Calculated properties

KNbO₃(001) thin-film capacitor (polar tetragonal P4mm phase) with TiC(001) electrodes at zero bias (short circuit), 17 cation planes thick, ending in KO, rock-salt TiC strained to fit the film, abrupt single-domain model / r2SCAN+rVV10 (remark: the same calculation in HSE06 missed its lab check; the electrode is strained by up to 8.1%; sensitive to the k-mesh; carriers spilled into the film in r2SCAN+rVV10, so barriers and fields reflect a pinned band edge, not the interface) / electron Schottky barrier height with polarization pointing away from the interface 0.25 eV / electron Schottky barrier height with polarization pointing toward the interface -0.51 eV / hole injection barrier at the electrode from which the polarization points away 1.72 eV / p-type SBH (polarization into the interface) 2.48 eV
short-circuited Cr(111)/Hf₀.₅Zr₀.₅O₂(111)/Cr(111) capacitor with the film in the ferroelectric Pca2_1 phase, tFE = 6 cation layers, cation-ordered, Cr (bcc) strained to the FE, abrupt interfaces, single domain, P referenced to Fm-3m fluorite / LDA on r2SCAN+rVV10 geometries (remark: the same calculation in HSE06 missed its lab check; the electrode is strained by up to 6.0%; sensitive to spin) / electron Schottky barrier height with polarization pointing away from the interface 0.85 eV / electron Schottky barrier height with polarization pointing toward the interface 1.20 eV / hole injection barrier at the electrode from which the polarization points away 3.13 eV / p-type SBH (polarization into the interface) 2.78 eV
NbN/Zn₀.₆₇Mg₀.₃₃O/NbN stack in short circuit ((0001)-oriented wurtzite film, Nb-terminated (111) electrodes), 8 cation layers thick, ordered alloy with zigzag minority-cation chains, rock-salt NbN strained to match the film, single domain / PBEsol with a finer k-mesh on r2SCAN+rVV10 geometries (remark: the same calculation in HSE06 missed its lab check; an interface reacted; carriers spilled into the film in r2SCAN+rVV10, so barriers and fields reflect a pinned band edge, not the interface) / electron Schottky barrier height with polarization pointing away from the interface -0.21 eV / electron Schottky barrier height with polarization pointing toward the interface -0.83 eV / hole injection barrier at the electrode from which the polarization points away 1.85 eV / p-type SBH (polarization into the interface) 2.48 eV
Pca21 ZrO₂(001) capacitor with LaO-terminated LaNiO₃(001) electrodes under short-circuit boundary conditions, 8 cation planes thick, cubic perovskite LaNiO3 strained to fit the film, abrupt single-domain model, polarization counted from cubic fluorite / r2SCAN+rVV10 (remark: the same calculation in HSE06 missed its lab check; the electrode is strained by up to 5.7%; an electrode reconstructed) / electron Schottky barrier height with polarization pointing away from the interface 2.69 eV / electron Schottky barrier height with polarization pointing toward the interface 2.38 eV / hole injection barrier at the electrode from which the polarization points away 1.68 eV / p-type SBH (polarization into the interface) 1.99 eV
a shorted capacitor of wurtzite AlN (0001) between Ti-ended TiN(111) electrodes, 12 cation planes thick, rock-salt TiN strained to fit the film, abrupt single-domain model / PBEsol with a finer k-mesh on r2SCAN+rVV10 geometries (remark: the same calculation in HSE06 missed its lab check; sensitive to spin) / electron Schottky barrier height with polarization pointing away from the interface 1.81 eV / electron Schottky barrier height with polarization pointing toward the interface 2.09 eV / hole injection barrier at the electrode from which the polarization points away 2.42 eV / p-type SBH (polarization into the interface) 2.14 eV
shorted PbTiO₃-based FeCAP (P4mm phase, (001) orientation) with V(001) electrodes, thickness 17 cation planes, terminated by PbO, body-centered cubic vanadium strained to match the ferroelectric, abrupt junctions, single-domain state / RPBE on r2SCAN+rVV10 geometries (remark: the same calculation in HSE06 missed its lab check; the electrode is strained by up to 7.9%; carriers spilled into the film in r2SCAN+rVV10, so barriers and fields reflect a pinned band edge, not the interface) / electron Schottky barrier height with polarization pointing away from the interface 0.01 eV / electron Schottky barrier height with polarization pointing toward the interface 0.05 eV / hole injection barrier at the electrode from which the polarization points away 1.79 eV / p-type SBH (polarization into the interface) 1.75 eV
shorted BaTiO₃-based FeCAP (P4mm phase, (001) orientation) with Pd(001) electrodes, 16 cation planes thick, ending in TiO2 below and BaO above, fcc Pd strained to fit the film, abrupt single-domain model, polarized toward the top interface / PBEsol with a finer k-mesh on r2SCAN+rVV10 geometries (remark: the same calculation in HSE06 missed its lab check) / electron Schottky barrier height with polarization pointing away from the interface 0.43 eV / electron Schottky barrier height with polarization pointing toward the interface 0.61 eV / hole injection barrier at the electrode from which the polarization points away 1.40 eV / p-type SBH (polarization into the interface) 1.22 eV
shorted PbTiO₃-based FeCAP (P4mm phase, (001) orientation) with Pt(001) electrodes, thickness 17 cation planes, terminated by TiO₂, in-plane biaxial strain -1%, face-centered cubic platinum strained to match the ferroelectric, abrupt junctions, single-domain state / r2SCAN+rVV10 (remark: the same calculation in HSE06 missed its lab check) / electron Schottky barrier height with polarization pointing away from the interface 1.03 eV / electron Schottky barrier height with polarization pointing toward the interface 0.98 eV / hole injection barrier at the electrode from which the polarization points away 1.03 eV / p-type SBH (polarization into the interface) 1.08 eV